We ran r2SCAN on Ca₃MoRe₄O₂₀ (Cc, #9) and found that its volume is 14.6 Å³ per atom. We ran r2SCAN on Mg15Hf16WN32 (Pmm2) and found that its volume is 11.1 Å³ per atom. When PaRu₂Ge₂ (I4/mmm, #139) is calculated with r2SCAN, the largest atomic moment is 0.72 μB, the magnetisation is 0.11 T, the size of the spin polarisation at Fermi level is 3 % and the lead of parallel spins over the best other order is 14 meV per magnetic atom. We ran r2SCAN on a c-Zr₃N₄(100) slab (I4̄3d, #220) and found that its adsorption energy of whole CH4 in r2SCAN is -0.30 eV. We ran PBEsol on Sr3TeO6 (Pa-3) and found that its formation energy is -2.32 eV per atom. When Lu₂Co₃Ga (P6₃/mmc, #194) is calculated with r2SCAN, the net magnetic moment is 0.64 μB per atom. When Cu₈ZnSi (I4/mmm, #139) is calculated with r2SCAN, the density is 8.36 g/cm³, the energy above competing phases is 90 meV/atom, the cohesive energy is 3.71 eV/atom and the states at Fermi level is 0.27 per eV per atom. When a BaZr₂N₃(011̄3) slab (P3̄m1, #164) is calculated with r2SCAN, the surface energy is 1.01 J/m². We ran r2SCAN on the (010) surface of HfZr2O6 (Pbca) and found that its surface energy is 1.76 J/m². When La₄₈Ni₁₅N (Cm, #8) is calculated with r2SCAN (remark: the magnetic order is undecided), the largest atomic moment is 0.14 μB, the magnetisation is 0.00 T and the size of the spin polarisation at Fermi level is 0.00 %. When betaII-Li₃VO₄ is calculated with r2SCAN, the hole self-trapping energy is 0.62 eV and the depth of the self-trapped hole's level is 1.77 eV. When In₂GeTe (P4̄m2, #115) is calculated with PBEsol, the net magnetic moment is 0.00 μB per atom.